DFT results

formula	symmetry	system	theory	remark	result
cobalt palladium nickel germanide CoPd2NiGe8	C2	-	PBEsol	-	average volume per atom 16 Å³/atom
Mg2Cd2STe3	P1	-	r2SCAN	-	a-axis length 4.465 angstrom; b-axis lattice constant 7.736 angstrom; lattice parameter c 7.758 angstrom
(001) intermetallic PtPd8 surface	I4/mmm	thickness t = 3.9 Å	HSE06	-	computed VBM–CBM gap 0.0 eV
magnesium lanthanum arsenide Mg2LaAs2	-	film, in (10-11) orientation,, ca. 10 Å thick, in the ordered crystal's own setting, outermost As sites occupied by Bi	r2SCAN	-	DOS within ~0.2 eV of EF 0.488 states/eV per atom
mercury zinc selenide HgZnSe2	I-42d	(110) surface, thickness t = 8.3 Å	MACE-MPA-0 (machine-learned potential)	-	surface energy γ 0.2 J m-2
(110) intermetallic AuAg5 surface	P4/mmm	thickness t = 8.1 Å	HSE06	doubtful	DOS within ~0.2 eV of EF 0.268 states/eV per atom
(110) intermetallic Au2AgAl surface	P4/mmm	thickness t = 6.6 Å	AM05	-	work function Φ 4.4 eV
ZrIn2Al	I4/mmm	-	SCAN+rVV10	-	DOS within ~0.2 eV of EF 0.323 states/eV per atom; mean Fermi speed 6.810 10⁵ m/s
wurtz-stannite Cu2CdSiS4	-	Ta_Cu center, site fraction 1/8	r2SCAN	-	substitution energy E_sub 3.7 eV
Ag2B2SSe3	C2	(100) surface, 4.5 Å film	HLE17	-	ionization potential 6.7 eV
Ge3Si4	R-3m	neutral Vac_Si center (site 4 of 4), supercell of 42 atoms, under silicon-rich conditions	SevenNet-l3i5 (machine-learned potential)	-	defect formation energy 1.9 eV
ZrTiSe2Te2	P2/m	-	r²SCAN+D3(BJ)	-	a-axis length 6.507 angstrom; b-axis lattice constant 3.756 angstrom; lattice parameter c 6.543 angstrom; density 5.743 g/cm^3; average nearest-neighbor distance 2.665 angstrom; angle between the a and c axes of the conventional cell 92.99 degrees